DFT results

amorphous SiO$_{2}$ surface with OH at an areal density of 4.1 nm⁻², C atom (in C2H5S; bonded to 3 H and C) of the adsorbed product of the step OH* + EtSH → SEt* + H2O, coverage 0.69 per nm²; r²SCAN on r²SCAN+rVV10 geometries (remark: one small patch, and a learned potential made the glass; the surface is metastable, as it has a lower form; the product may have lower forms); net Bader charge of the carbon atom in the ground state 0.04 e; C Bader charge (core-hole state, incl. hole charge) -1.10 e; increase in the adsorbate's Bader electron population with the core hole (an overestimate of the charge transfer) 0.09